Simulation summary

rVV10 run on NaZnCl3 in #36 finished: bulk modulus = 19 GPa